According to Boltzmann equation in r2SCAN, with Al's mass set to 69.7, Ga3AlN4 (Pmn2_1, orthorhombic) (temperature: 300, mass of: Al, mass: 69.7) has a mean lattice thermal conductivity at 300 K by the Boltzmann equation in r2SCAN, with one element's mass changed of 200.29 W/(m K), a lattice thermal conductivity in its best direction at 300 K by the Boltzmann equation in r2SCAN, with one element's mass changed of 203.28 W/(m K), a lattice thermal conductivity in its worst direction at 300 K by the Boltzmann equation in r2SCAN, with one element's mass changed of 197.02 W/(m K), a ratio of the best direction's lattice thermal conductivity to the worst's at 300 K by the Boltzmann equation in r2SCAN, with one element's mass changed of 1.03, a mean lattice thermal conductivity with one isotope of each element at 300 K by the Boltzmann equation in r2SCAN, with one element's mass changed of 250.63 W/(m K) and a mean width of the phonons, as a share of their frequency, at 300 K by the Boltzmann equation in r2SCAN, with one element's mass changed of 0.20 %. At the Boltzmann equation in r2SCAN, with Hg's mass set to 69.7 level, HgGaSbTe (R3m, rhombohedral) (temperature: 300, mass of: Hg, mass: 69.7) (remark: without scattering by electrons) shows a mean lattice thermal conductivity at 300 K by the Boltzmann equation in r2SCAN, with one element's mass changed of 3.04 W/(m K), a lattice thermal conductivity in its best direction at 300 K by the Boltzmann equation in r2SCAN, with one element's mass changed of 3.24 W/(m K), a lattice thermal conductivity in its worst direction at 300 K by the Boltzmann equation in r2SCAN, with one element's mass changed of 2.62 W/(m K), a ratio of the best direction's lattice thermal conductivity to the worst's at 300 K by the Boltzmann equation in r2SCAN, with one element's mass changed of 1.24, a mean lattice thermal conductivity with one isotope of each element at 300 K by the Boltzmann equation in r2SCAN, with one element's mass changed of 3.05 W/(m K) and a lattice thermal conductivity along a at 300 K by the Boltzmann equation in r2SCAN, with one element's mass changed of 3.24 W/(m K). According to Boltzmann equation in r2SCAN+rVV10, with Hg's mass set to 112.4, MgHg2S3 (Imm2, orthorhombic) (temperature: 300, mass of: Hg, mass: 112.4) has a mean lattice thermal conductivity at 300 K by the Boltzmann equation in r2SCAN, with one element's mass changed of 0.99 W/(m K), a lattice thermal conductivity in its best direction at 300 K by the Boltzmann equation in r2SCAN, with one element's mass changed of 1.49 W/(m K), a lattice thermal conductivity in its worst direction at 300 K by the Boltzmann equation in r2SCAN, with one element's mass changed of 0.63 W/(m K), a ratio of the best direction's lattice thermal conductivity to the worst's at 300 K by the Boltzmann equation in r2SCAN, with one element's mass changed of 2.38, a mean lattice thermal conductivity with one isotope of each element at 300 K by the Boltzmann equation in r2SCAN, with one element's mass changed of 0.99 W/(m K) and a mean width of the phonons, as a share of their frequency, at 300 K by the Boltzmann equation in r2SCAN, with one element's mass changed of 6.94 %. At the Boltzmann equation in r2SCAN, with S's mass set to 79 level, CuMnGaS3 (Cm, monoclinic) (temperature: 300, mass of: S, mass: 79.0) (remark: without scattering by spins) shows a mean lattice thermal conductivity at 300 K by the Boltzmann equation in r2SCAN, with one element's mass changed of 6.57 W/(m K), a lattice thermal conductivity in its best direction at 300 K by the Boltzmann equation in r2SCAN, with one element's mass changed of 7.41 W/(m K), a lattice thermal conductivity in its worst direction at 300 K by the Boltzmann equation in r2SCAN, with one element's mass changed of 5.92 W/(m K), a ratio of the best direction's lattice thermal conductivity to the worst's at 300 K by the Boltzmann equation in r2SCAN, with one element's mass changed of 1.25, a mean lattice thermal conductivity with one isotope of each element at 300 K by the Boltzmann equation in r2SCAN, with one element's mass changed of 6.60 W/(m K) and a lattice thermal conductivity along a at 300 K by the Boltzmann equation in r2SCAN, with one element's mass changed of 5.97 W/(m K). At the Boltzmann equation in r2SCAN, with Mg's mass set to 112.4 level, chalcopyrite MgSiP2 (temperature: 300, mass of: Mg, mass: 112.4) shows a mean lattice thermal conductivity at 300 K by the Boltzmann equation in r2SCAN, with one element's mass changed of 14.35 W/(m K), a lattice thermal conductivity in its best direction at 300 K by the Boltzmann equation in r2SCAN, with one element's mass changed of 15.21 W/(m K), a lattice thermal conductivity in its worst direction at 300 K by the Boltzmann equation in r2SCAN, with one element's mass changed of 12.61 W/(m K), a ratio of the best direction's lattice thermal conductivity to the worst's at 300 K by the Boltzmann equation in r2SCAN, with one element's mass changed of 1.21, a mean lattice thermal conductivity with one isotope of each element at 300 K by the Boltzmann equation in r2SCAN, with one element's mass changed of 15.81 W/(m K) and a mean width of the phonons, as a share of their frequency, at 300 K by the Boltzmann equation in r2SCAN, with one element's mass changed of 0.63 %. According to Boltzmann equation in r2SCAN, with Te's mass set to 32.1, Zn3TeS2 (Cc, monoclinic) (temperature: 300, mass of: Te, mass: 32.1) has a mean lattice thermal conductivity at 300 K by the Boltzmann equation in r2SCAN, with one element's mass changed of 18.63 W/(m K), a lattice thermal conductivity in its best direction at 300 K by the Boltzmann equation in r2SCAN, with one element's mass changed of 20.02 W/(m K), a lattice thermal conductivity in its worst direction at 300 K by the Boltzmann equation in r2SCAN, with one element's mass changed of 17.71 W/(m K), a ratio of the best direction's lattice thermal conductivity to the worst's at 300 K by the Boltzmann equation in r2SCAN, with one element's mass changed of 1.13, a mean lattice thermal conductivity with one isotope of each element at 300 K by the Boltzmann equation in r2SCAN, with one element's mass changed of 19.65 W/(m K) and a mean width of the phonons, as a share of their frequency, at 300 K by the Boltzmann equation in r2SCAN, with one element's mass changed of 1.97 %. According to Boltzmann equation in r2SCAN+rVV10, with P's mass set to 74.9, InGaAsP (R3m, rhombohedral) (temperature: 300, mass of: P, mass: 74.9) has a mean lattice thermal conductivity at 300 K by the Boltzmann equation in r2SCAN, with one element's mass changed of 18.47 W/(m K), a lattice thermal conductivity in its best direction at 300 K by the Boltzmann equation in r2SCAN, with one element's mass changed of 19.11 W/(m K), a lattice thermal conductivity in its worst direction at 300 K by the Boltzmann equation in r2SCAN, with one element's mass changed of 17.17 W/(m K), a ratio of the best direction's lattice thermal conductivity to the worst's at 300 K by the Boltzmann equation in r2SCAN, with one element's mass changed of 1.11, a mean lattice thermal conductivity with one isotope of each element at 300 K by the Boltzmann equation in r2SCAN, with one element's mass changed of 18.58 W/(m K) and a mean width of the phonons, as a share of their frequency, at 300 K by the Boltzmann equation in r2SCAN, with one element's mass changed of 0.77 %. According to Boltzmann equation in r2SCAN, with Zn's mass set to 28.1, ZnSc2O4 (Fd-3m, cubic) (temperature: 300, grain: 20, mass of: Zn, mass: 28.1) has a mean lattice thermal conductivity at 300 K by the Boltzmann equation in r2SCAN, with one element's mass changed of 17.37 W/(m K), a lattice thermal conductivity in its best direction at 300 K by the Boltzmann equation in r2SCAN, with one element's mass changed of 17.37 W/(m K), a lattice thermal conductivity in its worst direction at 300 K by the Boltzmann equation in r2SCAN, with one element's mass changed of 17.37 W/(m K), a ratio of the best direction's lattice thermal conductivity to the worst's at 300 K by the Boltzmann equation in r2SCAN, with one element's mass changed of 1.00, a mean lattice thermal conductivity with one isotope of each element at 300 K by the Boltzmann equation in r2SCAN, with one element's mass changed of 17.47 W/(m K) and a mean width of the phonons, as a share of their frequency, at 300 K by the Boltzmann equation in r2SCAN, with one element's mass changed of 1.73 %.